| compound | theory | remark | result |
|---|---|---|---|
| Pd7Se2 (001) [P2_1/c]/MoSe2 (0001) [P6_3/mmc] interface | r2SCAN+rVV10 | this method failed a lab check: work of separation | work of separation 0.93 J/m² |
| VAu2/AlN (10-10) metal-semiconductor junction | r2SCAN with HSE06 band edges | this method failed its lab check | electron barrier 2.65 eV; hole barrier 2.96 eV |
| 4H-SiC with an a-Ge0.9Zr0.1O2 overlayer | dielectric-dependent PBE0 | a learned potential made the glass | calculated insulator gap 6.524 eV |
| TiGe2 (001) [Fddd]/Ca2ZnN2 (001) [I4/mmm] interface | r2SCAN+rVV10 | this method failed a lab check: work of separation | work of separation 1.30 J/m² |